Calculated properties

## S substituting for Si at the coincidence interface of C54 TiSi2(001) with Ru(0001), most stable site, one solute atom per 0.79 nm², matched at 1:3 surface cells, rotated by 29.9°, Ru strained by 2% and 1.4%, with a the shortest axis and c the longest
DFT (r2SCAN) results
remark: an idealized interface, with no sites tried inside the Ru
closest S-Ti separation at the solute atom: 2.43 angstrom
closest S-Si separation at the solute atom: 2.57 angstrom
Bader charge of the sulfur solute: -1.17 e
Voronoi volume of the S solute: 14.4 Å^3